Calculated properties

RPBE at r2SCAN's lattice run on cubic Y2O3, aluminum on the yttrium site adjacent to nitrogen on the oxygen site, q = +2, point group C1 finished: bond length N-O (at the defect) = 1.422 Å, mean distance from Al to 3 O neighbours (for the defect's Al) = 1.818 Å
r2SCAN+rVV10 run on glassy GeSe2, reaction Se-Se + CH3OH → Se-OCH3 + H-Se of one molecule with one Se-Se bond, at one 2.35 Å bond picked as typical, with the attacked Se bonded to 1 Se and 1 Ge, and the leaving Se to 1 Se and 1 Ge at an angle of 100° to the bond, with the molecule beside it, before it reacts (remark: a learned potential made the glass) finished: Bader charge of the attacked Se = -0.23 e, Bader charge of the leaving Se = -0.19 e, Bader charge of the molecule's O = -1.18 e, Bader charge of the transferred H = 0.59 e
HSE06 ΔSCF on r2SCAN+rVV10 geometries run on fluorinated wurtzite ZnO(10-10), with 11.9 F per nm², C atom (bonded to 3 H and N; one of 2 alike) of intact adsorbed SiMe3(NMe2), coverage 0.75 per nm² (remark: not checked against measurements; the surface is metastable, as it has a lower form; a bond of the surface opens) finished: core-level C 1s binding-energy shift (relative to C bonded to 3 H and N in gaseous SiMe3(NMe2)) = 1.19 eV
PBEsol + Landauer transport run on Ag at the Σ3 [1-10] symmetric tilt grain boundary with (111) boundary plane in bcc W, substitutional solute on the W site, 2.87 atoms nm⁻² (remark: the same calculation in r2SCAN missed its lab check on pure metals' clean boundaries; the functionals differ widely on the added resistance; may not be converged) finished: specific resistance added to the clean boundary's = 0.060 fΩ m², specific resistance = 1.47 fΩ m², mean electron reflection probability = 57.8 %, Landauer conductance per area = 0.3929 ×10¹⁵ S/m²
optB88-vdW//rev-vdW-DF2 run on BH2 adsorbed on Mo(321) precovered with 7.2 Cl per nm², 1.11 nm² cell (remark: the same calculation in rev-vdW-DF2 missed its lab check on clean surfaces; the layer rearranges into a higher form than its reference, and a lower one may exist) finished: formation energy (against BH3(g) and H2(g)) = -1.98 eV, change in adsorption energy from the clean surface (positive if weaker) = 0.56 eV
HISS run on monoclinic ZrO2, technetium on the zirconium site, N↑ − N↓ equivalent to 1 μB at q = +2 and 2 μB at q = +1 (remark: this method missed its lab check) finished: transition level above valence band (+2/+1) = 1.33 eV, transition level below conduction band (+2/+1) = 4.81 eV
hybrid DFT (HSE06) run on near-interface interstitial H atom in the Al2SiO5-on-GaN(0001) stack, interface 2: amorphous Al2SiO5 on the (000-1) N-terminated face of GaN, site 2.3 Å into the Al2SiO5, bonded to 2 O at q = +1, to 1 Al at q = -1 (remark: one site in one model; this method missed its lab check; includes rebonding) finished: mass-weighted displacement ΔQ between the charge states (+1/-1) = 9.8 amu^½ Å
harmonic transition-state theory on RPBE//rev-vdW-DF2 run on Rh(111) surface step CH3CH2OH(a) → CH3CHOH(a) + H(a) (1.9 MeCp/nm² preadsorbed), 1.57 nm² surface supercell finished: log10 of the backward rate constant in s⁻¹ (300 °C, per site at unit coverages) = 9.4
hybrid DFT (HSE06) run on 2H-WSe2, chlorine on the selenium site adjacent to oxygen on the selenium site, 2H polytype, at the measured lattice, charge 0, Cs symmetry, local vibrational mode: the 2nd highest of 4 finished: harmonic wavenumber (72-site cell, one k-point) = 510 cm-1
DFT (PBEsol) run on Ni3Si (Pm-3m), L12 structure, in tension along [100], other stresses relaxed (remark: past the first instability in r2SCAN) finished: true tensile stress (at 20% tensile strain) = 38.7 GPa, true tensile stress (at 22.5% tensile strain) = 40.8 GPa, true tensile stress (at 25% tensile strain) = 42.1 GPa, true tensile stress (at 27.5% tensile strain) = 42.9 GPa, true tensile stress (at 30% tensile strain) = 43.2 GPa, true tensile stress (at 32.5% tensile strain) = 43.1 GPa
ωB97M-V/SMD//B3LYP-D4 run on the aqueous oxidation of the Ge-Si bond of GeH3-SiH3 (a cluster model of SiGe) by H2O2 with HCl, 3 further explicit waters, etchant at 1 mol/L, its parts already together, one-step oxidation (remark: this method missed its lab check) finished: Gibbs energy of the reactant complex relative to the separated reactants (25 °C) = 31.5 kJ/mol, Gibbs energy of the transition state relative to the separated reactants (Ge-O forms, Si-O forms, Ge-Si breaks, O-O breaks and 2 H transfers, 25 °C) = 136.9 kJ/mol, Gibbs energy of the product complex relative to the separated reactants (25 °C) = -409.9 kJ/mol
RPBE on r2SCAN geometries run on K on Hf's site in amorphous Hf41Si11N48, mean over sites (remark: not checked against measurements; a learned potential made the glass; only 2 sites gave a value; sites were chosen for an easy hop of the host's atom) finished: barrier to hop into a neighbouring Hf vacancy = 0.08 eV
HSE06 on r2SCAN geometries run on amorphous multicomponent oxide with In, Ga and Zn cations in a mole ratio of 3:1:1, In atom (bonded to 6 O at 2.09 to 2.26 Å), defect-free quenched configuration #7 (remark: such values missed their lab check, which had only other elements; a learned potential made the glass) finished: quadrupole coupling C_Q of ¹¹⁵In = -146 MHz
r2SCAN+rVV10 run on F/Si(100)-(2×1) with F-Si-Si-F dimers, etch step (*Si)2(*SiF)SiF + ClF(g) → (*Si)2SiF2 + *SiClF (ClF breaking the Si-Si dimer bond), 1.18 nm² supercell (remark: its k-points omit Γ, so the gap may be too wide) finished: highest occupied level of the slab (before the step, relative to vacuum) = -6.77 eV, lowest unoccupied level of the slab (before the step, relative to vacuum) = -5.34 eV
hybrid DFT (HSE06) run on monoclinic HfO2, barium on the hafnium site adjacent to fluorine on the oxygen site, charge 0, spin 1/2, on the O site with 3 Hf at a mean 2.08 Å, about C1 symmetry, nucleus: F with 2 Hf at 2.06 to 2.19 Å and 1 Ba at 2.40 Å, part of the defect, 4.95 Å from the atom with the most spin (remark: this charge is never the stable one; in a test radical the isotropic part was over 25% off the all-electron value) finished: isotropic ¹⁹F hyperfine coupling a = -0.01 MHz, axial ¹⁹F hyperfine coupling b (A∥ = a + 2b) = 1.20 MHz
DFT (PBEsol) run on bare (0001) surface of β-Si3N4, band of the rock of CH3 bonded to Si (the 2nd highest in wavenumber of 3 such; 3 modes per cell) at the reacting site after the step SiMe3(NMe2) → SiMe3* + NMe2*, 1.5 nm² supercell (remark: not checked against measurements; the product may have lower forms) finished: infrared intensity (per cell, field normal to the surface) = 6.9 km/mol
rev-vdW-DF2 run on SiH2Cl2(ads) → SiHCl2(ads) + H(ads) on Me-amd-precovered (1.9 nm⁻²) Ni/Si-terminated NiSi(111), 1.54 nm² cell, Me-amd: N,N'-dimethylacetamidinate (remark: this method missed its lab check on clean surfaces' barriers; an adsorbed state may be short-lived; the barrier may be too high, as the path starts above the reactants' lowest state; the layer rearranges into a higher form than its reference, and a lower one may exist; the search may have missed a lower arrangement of the layer; the saddle is mainly another motion than the bond's breaking) finished: activation barrier from the adsorbed reactant = 0.45 eV
ωB97M-V/C-PCM//B3LYP-D4 run on Si–O bond cleavage in Si(OSiH3)(OH)2-OSiH3 (a cluster model of SiO2) by H2O2 in aqueous solution with the reagent's O–O bond left intact, 3 additional explicit water molecules, 1 M etchant, associative pathway, not the lowest path found (remark: this method missed its lab check) finished: Gibbs energy barrier at 25 °C (largest rise from the reactants or any minimum reached first) = 84.7 kJ/mol
r2SCAN ΔSCF on r2SCAN+rVV10 geometries run on bare TiN (100) substrate, Ti atom (in Cl3Ti; bonded to 3 Cl, and to N and Ti of the surface) of the adsorbed product of the step TiCl4 → TiCl3* + Cl*, surface coverage 0.86 nm⁻² (remark: its lab check passed, but had no case like this; not fully relaxed in its magnetic state; its calibration, in a metal, may not carry over; the product may have lower forms; may include a change of magnetic state; less sure for a transition metal in a compound) finished: core-level Ti 2p3/2 binding energy (from the Fermi level, calibrated to one measured line) = 453.70 eV
DFT (r2SCAN) run on amorphous multicomponent oxide with In, Ga and Zn cations in a mole ratio of 4:1:1, In atom (bonded to 6 O; 3.14 Å from the defect) at an O vacancy (charge +2; the missing O was bonded to 2 In and 1 Zn; nearest metals In at 2.3 Å, Zn at 2.4 Å, In at 2.6 Å, Zn at 2.9 Å and In at 3.1 Å) (remark: such values missed their lab check, which had only other elements; a learned potential made the glass) finished: quadrupole coupling C_Q of ¹¹⁵In = 132 MHz, field-gradient asymmetry η = 0.47
harmonic transition-state theory on optB88-vdW//rev-vdW-DF2 run on reaction IrCp(CO)2* + O* → Ir(CO)2* + cyclo[CH(O)CHCHCHCH]* on Ir(100) (remark: the same calculation in rev-vdW-DF2 missed its lab check on barriers; a much lower path may exist) finished: log10 of the backward rate constant in s⁻¹ (300 °C, per site at unit coverages) = 1.8
hybrid DFT (HSE06) run on low quartz (SiO2), boron on the silicon site adjacent to hafnium on the silicon site, charge 0, spin 1/2, about C1 symmetry, nucleus: O with 1 B at 1.49 Å and 1 Si at 1.65 Å, 2.09 Å from the atom with the most spin finished: net p spin on the atom (in its PAW sphere) = 0.350 electrons
DFT (PBEsol) run on Cu (Fm-3m), random distribution of Zr on the Cu sublattice, c = 12.0/100 per lattice site finished: typical distance from Zr to the nearest Zr = 2.98 Å, typical distance from Zr to the nearest Cu = 2.60 Å, typical distance from Cu to the nearest Cu = 2.45 Å
ωB97M-V//ωB97X-D3(BJ) run on gaseous TaCl3(OiPr)2, name: trichlorodiisopropoxotantalum (remark: not checked against measurements) finished: vertical ionization energy = 10.39 eV, adiabatic ionization energy = 9.18 eV, vertical electron affinity = 1.20 eV, adiabatic electron affinity = 1.66 eV, anion vertical detachment energy = 2.11 eV